compound & space group & method & remark & mixing energy relative to Ti$_2$N and V$_2$N in the P42/mnm structure [meV/atom] \\
\hline
TiV$_3$N$_2$ & Imma, no. 74 & vdW-DF-cx & doubtful: it includes the strain energy of another functional's geometry & 7.077 \\